At the MACE-MPA-0 (machine-learned potential) level, tetragonal PdRh4Sc5 (space group P4/mmm, tetragonal) shows a lowest optical phonon at the zone centre (negative if imaginary) of 52.37 cm⁻¹.

At the AM05 level, monoclinic AlGaN2 (space group Cm, monoclinic) (biaxially strained by +1.5% in the (100) plane) shows a hole mass (harmonic mean over directions) of 0.540 m_e.

At the BEEF-vdW level, Sn2TeSe (space group P-6m2) shows a volume of 31.9 Å³/atom.

At the vdW-DF-C09 level, monoclinic MgO8Zn7 (space group Cm, monoclinic) (biaxially strained by +1.6% in the (100) plane) shows a calculated smallest direct gap of 1.078 eV.